First-principles data

According to LAK on r2SCAN geometries, an O atom (bonded to 1 In, 1 Ga and 1 Zn; to 1 In, 2 Ga and 1 Zn without the defect; 3.69 Å from the defect) at interstitial H (charge -1; as H on metal; nearest metals Zn at 1.6 Å, In at 1.8 Å, In at 3.4 Å, In at 3.4 Å and Zn at 3.4 Å) in a-InGaZnO<sub>4</sub> (cooling rate 3 K/ps) (remark: such values missed their lab check; a learned potential made the glass; usually not the lowest form at this charge; includes a lasting rearrangement of the glass) has a C_Q(¹⁷O) of -2.77 MHz.
According to r2SCAN, an O atom (bonded to 1 In, 1 Ga and 2 Zn; 3.62 Å from the defect) at interstitial H (charge +1; as a hydroxyl; nearest metals Zn at 2.3 Å, Zn at 2.5 Å, Ga at 2.5 Å, In at 2.9 Å and Ga at 3.0 Å) in amorphous In-Ga-Zn oxide (In:Ga:Zn = 1:1:2) (remark: such values missed their lab check; a learned potential made the glass; the sign means little, as η is near 1) has a C_Q(¹⁷O) of -2.49 MHz and an EFG tensor asymmetry of 0.99.
According to r2SCAN, an O atom (bonded to 1 In and 2 Ga; to 2 In and 2 Ga without the defect; 3.77 Å from the defect) at interstitial H (charge +1; as a hydroxyl; nearest metals Ga at 2.3 Å, Zn at 2.6 Å, Ga at 2.9 Å, In at 3.1 Å and Ga at 3.2 Å) in In-Ga-Zn oxide (amorphous, 2:2:1 metal atomic ratio) (remark: such values missed their lab check; a learned potential made the glass; includes a lasting rearrangement of the glass) has a C_Q(¹⁷O) of 4.13 MHz and an EFG tensor asymmetry of 0.53.
At the r2SCAN level, an O atom (bonded to 1 Ga and 3 Zn; 2.62 Å from the defect) at interstitial H (charge -1; as H on metal; nearest metals Zn at 1.6 Å, Ga at 2.4 Å, Zn at 2.8 Å, Zn at 2.9 Å and Zn at 3.0 Å) in In-Ga-Zn oxide (amorphous, 1:3:6 metal atomic ratio) (remark: such values missed their lab check; a learned potential made the glass; usually not the lowest form at this charge; the sign means little, as η is near 1) shows a C_Q(¹⁷O) of -3.11 MHz and an EFG tensor asymmetry of 0.96.
According to r2SCAN, an O atom (bonded to 2 Ga and 1 Zn; 2.92 Å from the defect) at an O vacancy (charge 0; the missing O was bonded to 2 In and 1 Ga; nearest metals Ga at 1.6 Å, In at 1.8 Å, In at 1.9 Å, In at 3.1 Å and Ga at 3.3 Å) in amorphous In-Ga-Zn oxide (In:Ga:Zn = 4:2:3) (remark: such values missed their lab check; a learned potential made the glass) has a C_Q(¹⁷O) of 4.64 MHz and an EFG tensor asymmetry of 0.50.
At the HSE06 on r2SCAN geometries level, an O atom (bonded to 2 In, 1 Ga and 1 Zn; 3.43 Å from the defect) at interstitial H (charge +1; as a hydroxyl; nearest metals Zn at 2.3 Å, In at 2.6 Å, In at 2.7 Å, In at 2.7 Å and Zn at 3.0 Å) in In-Ga-Zn oxide (amorphous, 5:1:3 metal atomic ratio) (remark: such values missed their lab check; a learned potential made the glass) shows a C_Q(¹⁷O) of -1.88 MHz.
At the r2SCAN level, an O atom (bonded to 1 Ga and 2 Zn at 1.83 to 1.95 Å) in amorphous Ga-Zn oxide (Ga:Zn = 2:1) (defect-free, quenched sample 2) (remark: such values missed their lab check; a learned potential made the glass) shows a C_Q(¹⁷O) of 5.59 MHz and an EFG tensor asymmetry of 0.39.
At the r2SCAN level, an O atom (bonded to 1 In and 2 Ga; 3.48 Å from the defect) at an O vacancy holding one H (charge -1; as H on metal; the missing O was bonded to 3 Ga; nearest metals Ga at 1.9 Å, Ga at 2.0 Å, Ga at 2.6 Å, Ga at 3.2 Å and Ga at 3.4 Å) in a-In-Ga-O (cation ratio In:Ga = 1:5) (remark: such values missed their lab check; a learned potential made the glass; metals trap two of the electrons, and in HSE06 such forms are almost never as stable as charge +1) shows a C_Q(¹⁷O) of 5.49 MHz and an EFG tensor asymmetry of 0.58.
According to LAK on r2SCAN geometries, an O atom (bonded to 1 Ga and 3 Zn; 2.61 Å from the defect) at an O vacancy (charge 0; the missing O was bonded to 1 Ga and 3 Zn; nearest metals Zn at 1.3 Å, Zn at 1.6 Å, Zn at 1.8 Å, Ga at 2.3 Å and Zn at 3.3 Å) in a-Ga-Zn-O (cation ratio Ga:Zn = 1:5) (remark: such values missed their lab check; a learned potential made the glass) has a C_Q(¹⁷O) of -3.00 MHz.
At the r2SCAN level, an O atom (bonded to 1 In and 3 Zn; to 4 Zn without the defect; 3.84 Å from the defect) at interstitial H (charge -1; as a hydroxyl; nearest metals Zn at 2.0 Å, Zn at 2.2 Å, Zn at 2.6 Å, In at 2.6 Å and Zn at 2.7 Å) in amorphous In-Zn oxide (In:Zn = 1:3) (remark: such values missed their lab check; a learned potential made the glass; it may ionize in a larger cell; metals trap two of the electrons, and in HSE06 such forms are almost never as stable as charge +1) shows a C_Q(¹⁷O) of 3.28 MHz and an EFG tensor asymmetry of 0.27.
According to r2SCAN, an O atom (bonded to 1 Ga and 2 Zn at 1.82 to 2.01 Å) in amorphous Ga-Zn oxide (Ga:Zn = 5:1) (defect-free, quenched sample 1) (remark: such values missed their lab check; a learned potential made the glass) has a C_Q(¹⁷O) of 6.26 MHz and an EFG tensor asymmetry of 0.24.
At the r2SCAN level, an O atom (bonded to 3 Ga; 2.85 Å from the defect) at an O vacancy holding two H (charge 0; as two H on metals; the missing O was bonded to 3 Ga; nearest metals Ga at 1.6 Å, Ga at 1.8 Å, Ga at 2.7 Å, Ga at 2.8 Å and Ga at 3.4 Å) in amorphous Ga<sub>2</sub>O<sub>3</sub> (remark: such values missed their lab check; a learned potential made the glass) shows a C_Q(¹⁷O) of 6.31 MHz and an EFG tensor asymmetry of 0.45.
At the LAK on r2SCAN geometries level, an O atom (bonded to 1 In and 2 Ga; 2.89 Å from the defect) at an O vacancy holding one H (charge -1; as H on metal; the missing O was bonded to 3 Ga; nearest metals Ga at 1.4 Å, In at 2.1 Å, Zn at 2.4 Å, Ga at 3.3 Å and Ga at 3.4 Å) in In-Ga-Zn oxide (amorphous, 1:3:2 metal atomic ratio) (remark: such values missed their lab check; a learned potential made the glass; metals trap two of the electrons, and in HSE06 such forms are almost never as stable as charge +1) shows a C_Q(¹⁷O) of -5.17 MHz.
At the r2SCAN level, an O atom (bonded to 4 Zn; 2.98 Å from the defect) at interstitial H (charge +1; as a hydroxyl; nearest metals Zn at 2.4 Å, Zn at 2.4 Å, Zn at 2.5 Å, Zn at 2.7 Å and Zn at 2.8 Å) in In-Ga-Zn oxide (amorphous, 1:1:4 metal atomic ratio) (remark: such values missed their lab check; a learned potential made the glass) shows a C_Q(¹⁷O) of 1.64 MHz and an EFG tensor asymmetry of 0.60.
At the r2SCAN level, an O atom (bonded to 3 In; 3.71 Å from the defect) at an O vacancy (charge 0; the missing O was bonded to 3 In; nearest metals In at 1.8 Å, In at 1.8 Å, In at 3.0 Å, In at 3.2 Å and In at 3.5 Å) in In-Ga-Zn oxide (amorphous, 10:1:1 metal atomic ratio) (remark: such values missed their lab check; a learned potential made the glass) shows a C_Q(¹⁷O) of 4.17 MHz and an EFG tensor asymmetry of 0.60.
According to r2SCAN, an O atom (bonded to 4 In; to 3 In without the defect; 2.82 Å from the defect) at interstitial H (charge -1; as H on metal; nearest metals Zn at 1.7 Å, In at 2.3 Å, In at 2.4 Å, In at 2.5 Å and In at 3.0 Å) in In-Ga-Zn oxide (amorphous, 4:1:1 metal atomic ratio) (remark: such values missed their lab check; a learned potential made the glass; usually not the lowest form at this charge; includes a lasting rearrangement of the glass) has a C_Q(¹⁷O) of -3.05 MHz and an EFG tensor asymmetry of 0.53.
At the LAK on r2SCAN geometries level, an O atom (bonded to 2 In and 1 Ga; 3.80 Å from the defect) at an O vacancy (charge +2; the missing O was bonded to 3 In and 1 Ga; nearest metals In at 2.2 Å, Ga at 2.3 Å, In at 2.5 Å, In at 2.6 Å and Ga at 3.8 Å) in a-In-Ga-O (cation ratio In:Ga = 1:1) (remark: such values missed their lab check; a learned potential made the glass; the sign means little, as η is near 1) shows a C_Q(¹⁷O) of 5.60 MHz.
At the r2SCAN level, an O atom (bonded to 3 In and 1 Zn at 2.12 to 2.29 Å) in In-Ga-Zn oxide (amorphous, 3:1:2 metal atomic ratio) (quenched, defect-free, sample ID 6) (remark: such values missed their lab check; a learned potential made the glass) shows a C_Q(¹⁷O) of 3.90 MHz and an EFG tensor asymmetry of 0.03.
According to r2SCAN, an O atom (bonded to 4 In; 1.66 Å from the defect) at interstitial H (charge +1; as a hydroxyl; nearest metals Zn at 2.4 Å, In at 2.5 Å, Zn at 2.6 Å, In at 2.6 Å and In at 2.7 Å) in a-In-Zn-O (cation ratio In:Zn = 1:1) (remark: such values missed their lab check; a learned potential made the glass; the sign means little, as η is near 1) has a C_Q(¹⁷O) of 1.26 MHz and an EFG tensor asymmetry of 0.99.
At the HSE06 on r2SCAN geometries level, an O atom (bonded to 1 In and 2 Ga; 3.64 Å from the defect) at interstitial H (charge -1; as a hydroxyl; nearest metals Zn at 2.3 Å, Ga at 2.5 Å, In at 2.7 Å, In at 2.7 Å and In at 2.7 Å) in In-Ga-Zn oxide (amorphous, 3:2:1 metal atomic ratio) (remark: such values missed their lab check; a learned potential made the glass; it may ionize in a larger cell; metals trap two of the electrons, and in HSE06 such forms are almost never as stable as charge +1; includes a lasting rearrangement of the glass) shows a C_Q(¹⁷O) of 3.60 MHz.
According to HSE06 on r2SCAN geometries, an O atom (bonded to 2 In and 2 Zn at 1.92 to 2.59 Å) in a-In-Zn-O (cation ratio In:Zn = 1:2) (quenched, defect-free, sample ID 2) (remark: such values missed their lab check; a learned potential made the glass) has a C_Q(¹⁷O) of 2.13 MHz.
At the r2SCAN level, an O atom (bonded to 1 In, 1 Ga and 1 Zn at 1.82 to 2.15 Å) in amorphous In-Ga-Zn oxide (In:Ga:Zn = 2:1:2) (defect-free, quenched sample 4) (remark: such values missed their lab check; a learned potential made the glass) shows a C_Q(¹⁷O) of 6.04 MHz and an EFG tensor asymmetry of 0.18.
According to r2SCAN, an O atom (bonded to 1 Ga and 3 Zn; 2.72 Å from the defect) at an O vacancy holding two H (charge 0; as two H on metals; the missing O was bonded to 2 In and 1 Ga; nearest metals Ga at 1.8 Å, In at 2.1 Å, Zn at 3.0 Å, In at 3.2 Å and Zn at 3.4 Å) in In-Ga-Zn oxide (amorphous, 5:1:6 metal atomic ratio) (remark: such values missed their lab check; a learned potential made the glass; includes a lasting rearrangement of the glass) has a C_Q(¹⁷O) of 4.08 MHz and an EFG tensor asymmetry of 0.54.
According to HSE06 on r2SCAN geometries, an O atom (bonded to 4 In; to 3 In without the defect; 3.94 Å from the defect) at interstitial H (charge -1; as H on metal; nearest metals In at 1.8 Å, In at 1.9 Å, In at 3.2 Å, In at 3.3 Å and In at 3.4 Å) in amorphous In<sub>2</sub>O<sub>3</sub> (remark: such values missed their lab check; a learned potential made the glass; usually not the lowest form at this charge; includes a lasting rearrangement of the glass) has a C_Q(¹⁷O) of 2.14 MHz.
According to LAK on r2SCAN geometries, an O atom (bonded to 4 Zn; 3.48 Å from the defect) at interstitial H (charge +1; as a hydroxyl; nearest metals Zn at 2.4 Å, Zn at 2.4 Å, Zn at 2.4 Å, Zn at 2.5 Å and Zn at 2.5 Å) in a-In-Zn-O (cation ratio In:Zn = 1:5) (remark: such values missed their lab check; a learned potential made the glass; the sign means little, as η is near 1) has a C_Q(¹⁷O) of 1.42 MHz.
At the LAK on r2SCAN geometries level, an O atom (bonded to 1 In, 1 Ga and 1 Zn; to 2 In, 1 Ga and 1 Zn without the defect; 2.63 Å from the defect) at an O vacancy holding one H (charge -1; as H on metal; the missing O was bonded to 2 In, 1 Ga and 1 Zn; nearest metals In at 2.1 Å, Zn at 2.1 Å, Ga at 2.1 Å, In at 2.2 Å and Zn at 3.3 Å) in In-Ga-Zn oxide (amorphous, 2:1:3 metal atomic ratio) (remark: such values missed their lab check; a learned potential made the glass; metals trap two of the electrons, and in HSE06 such forms are almost never as stable as charge +1; includes a lasting rearrangement of the glass; the sign means little, as η is near 1) shows a C_Q(¹⁷O) of 2.67 MHz.
At the HSE06 on r2SCAN geometries level, an O atom (bonded to 3 In at 2.01 to 2.12 Å) in In-Ga-Zn oxide (amorphous, 2:1:1 metal atomic ratio) (quenched, defect-free, sample ID 1) (remark: such values missed their lab check; a learned potential made the glass) shows a C_Q(¹⁷O) of 5.32 MHz.